1. Zn2MnSnO6 [P-1]: r2SCAN+U+rVV10 net magnetic moment 0.00 μB/atom
2. ReAgO4 [F-43m, cubic]: r²SCAN net magnetic moment 0.00 μB/atom
3. TiCaN2 [P4/nmm, tetragonal]: r²SCAN net magnetic moment 0.00 μB/atom
4. IrSiO4 [Cmmm, orthorhombic]: r²SCAN net magnetic moment 0.00 μB/atom